Q: What does PBEsol ΔSCF on r²SCAN+rVV10 geometries give for a Cl atom (bonded to Si of the surface; one of 2 alike) of reacted Cl2 (split into 2 × Cl (on Si)) on Si(110), with one H on each top Si atom (coverage 0.80 per nm²) (remark: other products may be lower)?
A: The BE(Cl 2p3/2) relative to E_vac of the surface prior to adsorption (single-line experimental calibration) is 203.92 eV.

Task: estimate the r²SCAN result for a Ga atom (bonded to 4 O; 3.28 Å from the defect) at an O vacancy (charge 0; the missing O was bonded to 4 In; nearest metals In at 1.7 Å, In at 2.1 Å, In at 2.1 Å, In at 2.3 Å and Ga at 3.3 Å) in amorphous oxide with a metal composition of In:Ga:Zn = 3:2:1 (remark: such values missed their lab check; a learned potential made the glass).
Answer: ⁷¹Ga quadrupole coupling C_Q (eQV_zz/h) -17.6 MHz and quadrupolar asymmetry parameter η_Q 0.71

Task: estimate the PBEsol on HSE06 geometries result for K on the Al site in aluminium nitride (AlN) (charge -1, spin 1/2, about Cs symmetry, nucleus: Al with 4 N at 1.87 to 1.91 Å, 1.91 Å from the atom with the most spin).
Answer: ²⁷Al quadrupolar coupling constant 6.10 MHz and spin-up minus spin-down electron count in the atom's Voronoi cell 0.004 electrons

Q: What does HSE give for oxygen vacancy defect in an amorphous Ta2O5 capacitor with top and bottom TiN(001) electrodes and 5.2 more oxygen atoms per nm² (site in the amorphous Ta2O5 film with 2 Ta bonds, 6.8 Å from the electrode's outermost plane at interface 2, 8.6×10¹³ cm⁻²) (remark: one site in one model)?
A: The equilibrium defect charge state at the electrode's Fermi level is 2 e, the electron transfer to the electrode from the defect (QTAIM/Bader), number of electrons is 0.59 and the shortest Ta···Ta distance across the vacancy site is 3.78 Å.